Computed values

learned potential, on a structure that it relaxed and DFT didn't gives a (1 1 0)-oriented Heusler Fe2MnSi surface (slab: large) an adsorption energy of N by a learned potential, on a structure that it relaxed and DFT didn't of -1.08 eV, an adsorption energy of O by a learned potential, on a structure that it relaxed and DFT didn't of -1.11 eV and an adsorption energy of N less that of O by a learned potential, on a structure that it relaxed and DFT didn't of 0.03 eV. r2SCAN+rVV10 gives Cd3(SH)S2Cl [P21/m] a volume of 23.4 Å³/atom. DFT-PBEsol gives Fe2WAl [Fm-3m] a volume of 12.2 Å³/atom. DFT-r2SCAN gives SnV2Br6 [P2221] a density of 4.21 g/cm³, an energy above competing phases of 73 meV/atom and a cohesive energy of 3.36 eV/atom. DFT-r2SCAN predicts that a (1 3 0)-oriented ScTi5N4 surface [Pmmm] has a surface energy of 1.67 J/m2. r2SCAN, harmonic gives RbBa2La18Cu32Au6 [R-3m] a lowest optical phonon at Γ (negative if imaginary) by r2SCAN of 4 cm⁻¹, a highest phonon at Γ without the LO shift by r2SCAN of 195 cm⁻¹, a lowest phonon among the waves that double the cell (negative if imaginary) by r2SCAN of 1 cm⁻¹, a most imaginary phonon (negative, or 0 if there is none) by r2SCAN of 0 cm⁻¹, a top of the phonon spectrum by r2SCAN of 205 cm⁻¹ and a mean phonon frequency by r2SCAN of 104 cm⁻¹. the study of a defect (r2SCAN, against HSE06's band edges, with one trapped carrier's self-interaction removed) gives a lithium dopant on a magnesium site (Li_Mg) in Mg2SnSiN4 [Pc] a defect's formation energy in mid-gap, under the growth that favours it of 1.32 eV. DFT-r2SCAN predicts that a (1 0 3)-oriented BaZn(CN2)2 surface [I-42d] (remark: may be polar) has a surface energy of 0.75 J/m2.